First-principles data

alpha-Al$_2$O$_3$ in R$\bar{3}$c, O–O complex (O$_\text{i}$–O$_\text{i}$), charge -1, spin 1/2, about C1 symmetry, nucleus: O with 3 Al at 1.80 to 1.86 Å, 2.19 Å from the atom with the most spin by DFT-HSE06 (remark: this charge is never the stable one) => ¹⁷O A-tensor eigenvalue of smallest magnitude -4.88 MHz, principal component of A(¹⁷O) with the second-largest magnitude -5.03 MHz, ¹⁷O principal hyperfine coupling constant (largest in magnitude) -34.1 MHz, core-polarisation term of the isotropic ¹⁷O HFCC 7.64 MHz